compound; space group; case; functional; remark; result
antipolar orthorhombic (Pbca) Hf0.5Zr0.5O2 with Y on 9.38% of the cation sites and P on 9.38% of the cation sites; -; stress-free, one quasi-random Hf13Zr13Y3P3O64 cell; r2SCAN meta-GGA; not checked against measurements; calculated band gap (counting any defect levels) 3.99 eV
V_O in a-In-Ga-Zn-O (In:Ga:Zn = 2:1:1); -; 171-atom supercell, sample 6, EF at the CBM, referenced to ½O₂; HISS; "a learned potential made the glass; not checked against measurements"; "E_form (q = +2, most stable site) 2.83 eV; E_form (q = 0, most stable site) 2.95 eV"
3C-CSi; -; Ca dopant on a Si site; DD-RSH-CAM; a charge may not be stable; "highest thermodynamically stable charge state 2 e; lowest stable charge state q -2 e"
the (122) twin boundary in monoclinic HfO2; -; -; GGA-PBEsol; not checked against measurements; excess energy of the grain boundary per unit area 1.259 J/m^2
appearance of Cl⁺ from gaseous MoO₂Cl₂(AsH₃) under electron impact (co-products: MoO₂Cl(AsH₃) + 2 e⁻); -; -; r2SCAN-D4//ωB97X-D3(BJ); not checked against measurements; Eth (thermochemical, 0 K) 16.64 eV
NTa; Fm-3m; stretched along [110], otherwise unconstrained; GGA-PBEsol; "the same calculation in r2SCAN missed its lab check; in r2SCAN the structure is unstable, or nearly so, even before it's strained; earlier instabilities weren't tested"; ideal strength in tension (first peak of the true stress vs. strain curve) 12.4 GPa
β-N₄Si₃; -; Nb dopant on a Si site, lowest-energy configuration for each charge state; r2SCAN meta-GGA; "the supercell may bias an open shell's anisotropy; not checked against measurements"; "strain derivative of the formation energy in charge state 0 under tensile biaxial strain in the (001) plane -197 meV/%; strain sensitivity of the defect formation energy under [100] uniaxial tensile stress, signed minimum over orientations (q = 0) -109 meV/%; rate of change of the formation energy with uniaxial-stress tensile strain along [100], q = 0, highest value over orientations -10 meV/%"
interstitial F at the metastable form of the coincidence interface of Al-terminated θ-CuAl2(001) with Ta-terminated WC-type TaN(0001); -; 1 solute per 1.08 nm², 3:15 surface unit cell match, twist angle 15°, TaN strain 0.1% and -3.7%; r2SCAN meta-GGA; "not checked against measurements; an idealized interface, with no sites tried inside the TaN; the clean interface may be only metastable; the host has moments that may be an artifact; the conductor would break within itself first; the fracture surfaces are metastable"; E_seg^FS, interstitial solute from bulk CuAl₂ to the CuAl₂ fracture surface (negative = bound) -1.63 eV